First-principles data

## reaction HfH₂F₂(g) + e⁻ → HfHF₂⁺(g) + H⁻(g) + e⁻
PBE0-D3(BJ)//ωB97X-D3(BJ) results
remark: not checked against measurements
thermochemical threshold at 0 K: 10.40 eV

## SiBrI adsorbed on the Si-terminated HfSi(210) surface (b < c < a)
optB88-vdW//rev-vdW-DF2 results
remark: the same calculation in rev-vdW-DF2 missed its lab check
formation energy ΔEf with respect to gaseous HBr, SiH₄, HI and H₂: -3.21 eV

## InGaZnO₄ (amorphous, quench rate = 270 K/ps), Ga atom (bonded to 4 O; 3.03 Å from the defect) at interstitial H (charge +1; as a hydroxyl; nearest metals Ga at 2.3 Å, In at 2.5 Å, Ga at 2.5 Å, Zn at 2.6 Å and Ga at 2.7 Å)
HSE06 on r2SCAN geometries results
remark: such values missed their lab check; a learned potential made the glass
⁷¹Ga quadrupole coupling constant (C_Q): -26.2 MHz

## monoclinic HfO₂, aluminum incorporated on the hafnium sublattice, q = -1, without scattering by free carriers, defect density 1e20 cm^-3, a < b < c setting
r2SCAN + T-matrix and Boltzmann transport results
remark: this method missed its lab check on dopants that give free carriers; the defect's scattering is probably a little low; the host's anharmonic force constants fit less well than usual
lattice contribution to the thermal conductivity parallel to a at 300 K: 11.3 W m⁻¹ K⁻¹
phonon thermal conductivity in the b direction at 300 K: 12.4 W m⁻¹ K⁻¹
phonon thermal conductivity normal to the (001) plane at 300 K: 9.71 W m⁻¹ K⁻¹

## SiCl(CH₃)₂ on Ru(0001)
rev-vdW-DF2 results
remark: this method missed its lab check
formation energy ΔEf with respect to gaseous CH₄, SiH₄, HCl and H₂: -2.09 eV

## thermal-mode ALD Mo on Mo(110) (precursor: Mo(CH₂CHCH₂)₄, co-reactant: O₂), doses: 10 Pa for 2 s then 100 Pa for 10 s, with 5 s purges
a mean-field microkinetic model on optB88-vdW//rev-vdW-DF2 (worse than guessing on published processes) results
remark: this model missed its lab check; the precursor already loosens a ligand as it lands; the model has no sink for the precursor's carbon, so any that stays limits growth; saturation is unsure, as dense layers rebuild the surface; self-limited growth
net growth per cycle of molybdenum at a deposition temperature of 400 °C: 0.89 atoms/nm²

## (0001) face of low quartz (SiO₂), initially adsorbate-free and closed by Si–O–Si linkages, with HCl adsorbed to an areal density of 3.5 nm⁻², cell area 1.44 nm²
RPBE//r2SCAN+rVV10 results
remark: a rebuilt layer, which a real surface needn't reach
E_vac(modified) − E_vac(unmodified), each relative to the potential deep in the slab: -0.43 eV

## gaseous O2, 10 Pa in 100 Pa N₂
unimolecular rate theory on r2SCAN-D4//PBE0-D3(BJ) results
remark: the same calculation in ωB97M-V missed its lab check on main-group rates
log10 of an upper bound on the summed rates of all one-step unimolecular decomposition channels in s⁻¹ at 100 °C: -67.0
log10 of an upper bound on the summed rates of all one-step unimolecular decomposition channels in s⁻¹ at 200 °C: -51.4
log10 of an upper bound on the summed rates of all one-step unimolecular decomposition channels in s⁻¹ at 300 °C: -41.3
log10 of an upper bound on the summed rates of all one-step unimolecular decomposition channels in s⁻¹ at 400 °C: -34.1

## corundum (Al₂O₃), germanium incorporated on the aluminum sublattice, defects of charge -1, no scattering by free electrons or holes, mean over crystal directions
PBEsol (partly with r2SCAN force constants) + T-matrix and Boltzmann transport results
remark: the same calculation in r2SCAN missed its lab check on dopants that give free carriers; the defect's scattering is probably a little low
κ_lat(300 K) at a defect concentration of 1×10¹⁷ cm⁻³: 36.4 W m⁻¹ K⁻¹
300 K lattice thermal conductivity at a defect density of 1E18 cm-3: 36.2 W m⁻¹ K⁻¹
κL at 300 K with 1 × 10¹⁹ defects/cm³: 34.6 W m⁻¹ K⁻¹
lattice thermal conductivity at 300 K for a defect concentration of 1 × 10²⁰ cm⁻³: 26.7 W m⁻¹ K⁻¹
lattice thermal conductivity κL (300 K, 1e21 defects/cm³): 13.5 W m⁻¹ K⁻¹

## the gas-phase oxidative addition Ir(MeCp) + SiH4 → IrH(MeCp)(SiH3)
ωB97X-D3(BJ) results
Ir partial charge in the first reactant (Hirshfeld scheme): 0.03 e
reacting Si-H bond distance in reactant 2: 1.48 Å
second-reactant Mayer bond order for the Si–H bond that undergoes reaction: 0.96
Si Hirshfeld charge (reactant 2): 0.29 e

## gas-phase reaction Rh(Me-amd)(CO)2 + NH3 → Rh(NH2)(CO)2 + HMe-amd, Me-amd: N,N'-dimethylacetamidinato
transition-state theory on r2SCAN-D4//PBE0-D3(BJ) results
remark: not checked against measurements; the saddle lies below the separated products; the reactants first form a complex; the barrier from the reactants' complex may be much higher
log10(k_obs/s⁻¹) under pseudo-first-order conditions, 100 Pa co-reactant, 200 °C: -5.2
log10(k_obs/s⁻¹) under pseudo-first-order conditions, 100 Pa co-reactant, 300 °C: -2.7
log10(k_obs/s⁻¹) under pseudo-first-order conditions, 100 Pa co-reactant, 400 °C: -1.0

## bare (100) face of TiN, C atom (bonded to 2 H and 2 C) of intact adsorbed EtCOOH, surface coverage 0.86 nm⁻²
PBEsol ΔSCF on r2SCAN+rVV10 geometries results
remark: not checked against measurements; at best metastable, as a reacted form is lower; the hole is probably overscreened in this small cell; a charge-transfer final state, so the main line may lie higher
core-level C 1s binding-energy shift (relative to C bonded to 2 H and 2 C in gaseous EtCOOH, after adding the adsorbate-free surface's work function): -1.67 eV

## gas-phase reaction Y(NEt2)3 → YH(NEt2)2 + EtN=CHMe
PBE0-D3(BJ) results
remark: not checked against measurements
enthalpy change of the reaction at 298 K: 191.3 kJ/mol
reaction entropy at 298 K and 1 bar: 211 J/(mol K)

## gas-phase silylation SiH(N(CH3)2)3 + SiH4 → CH3N(CH3)SiH(SiH3)N(CH3)CH3 + HN(CH3)2
r2SCAN-D4//ωB97X-D3(BJ) results
remark: not checked against measurements
singlet TS enthalpy relative to isolated reactants (T = 298 K): 174.0 kJ/mol

## Cd segregated at the Σ5 (210)[001] symmetric tilt grain boundary in fcc Al, 1 solute atom per 0.89 nm²
r²SCAN results
remark: not checked against measurements
free-surface segregation energy, ΔE_seg^FS, relative to substitutional solute in bulk Al, for the lowest-energy site on either fracture surface (negative = segregation favored): -0.87 eV

## Hf(MeCp)2Me(OMe) adsorbed on amorphous Si2N2O with 1.7 NH2, 3.4 OH and 3.4 NH per nm², undissociated, 0.85 molecules/nm²
HSE06-D3//r2SCAN+rVV10 results
remark: not checked against measurements; one small patch, and a learned potential made the glass; the surface is metastable, as it has a lower form
ΔE_ads (negative means binding): -1.23 eV